free-standing (011) slab of polar orthorhombic (Pca21) HfO2 with 8 cation layers, polar axis c, with 3 × (O replaced by NH) on each face per 37 Å² cell by HSE06 on r2SCAN+rVV10 geometries (remark: this method missed its lab check; sensitive to the arrangement of H; the k-mesh can miss a band edge) -> ionisation energy (from the bulk band edge, polarization's positive face) 5.53 eV, ionisation energy (from the bulk band edge, polarization's negative face) 6.91 eV
gas-phase dissociative ionization e⁻ + GeH2(NMe3) → GeH2⁺ (as loosely held pieces) + NMe3 + 2 e⁻ by B2GP-PLYP-D3(BJ)//ωB97X-D3(BJ) (remark: not checked against measurements) -> thermochemical threshold energy at 0 K 10.01 eV
α-quartz silicon dioxide (#154), defect pair of carbon incorporated on the silicon sublattice and sodium at an interstitial site (C_Si–Na_i), charge 0, C1 symmetry, local vibrational mode: the 2nd highest of 2, in a phonon gap by r2SCAN (remark: may lie within the host's longitudinal optical band) -> share of the mode's kinetic energy (on an O 1.39 Å from the defect's C) 0.26, share of the mode's kinetic energy (on the defect's C) 0.22, share of the mode's kinetic energy (on a nearby Si, the highest in share of 3 such) 0.12, share of the mode's kinetic energy (on an O 1.38 Å from the defect's C) 0.12, share of the mode's kinetic energy (on an O 1.32 Å from the defect's C) 0.08, share of the mode's kinetic energy (on a nearby Si, the 2nd highest in share of 3 such) 0.07
isolated neutral Ga–Os diatomic system, lowest electronic state found by scalar-relativistic r2SCAN -> highest occupied orbital energy (1.4 Å apart) -4.48 eV, highest occupied orbital energy (1.5 Å apart) -4.71 eV, highest occupied orbital energy (1.6 Å apart) -4.62 eV, highest occupied orbital energy (1.8 Å apart) -4.12 eV, highest occupied orbital energy (2 Å apart) -4.44 eV, highest occupied orbital energy (2.2 Å apart) -4.69 eV